Calculated properties

tetragonal MgSn3O4 (magnesium tin oxide) (No. 107), neutral tin-on-magnesium antisite, 32-atom cell, from the pure elements | LDA | formation energy: 1.82 eV
monoclinic Li3AlGa2O6 (lithium aluminum gallium oxide) (No. 12) | PBEsol | formation energy: -2.15 eV per atom
Ta3CrSe8 (tantalum chromium selenide), arsenic dopant on a selenium site (site 3 of 4) in a sheet, 1 in 24 | LDA (remark: doubtful) | net spin moment of the cell: 4.121 μB
orthorhombic Nb2Cd3Sb2P2 (No. 35) | r2SCAN (remark: doubtful: the cell and its end members may not have kept one structure) | energy of mixing from Nb2Cd3P4 and Nb2Cd3Sb4 in the P-43m structure: -22.45 meV/atom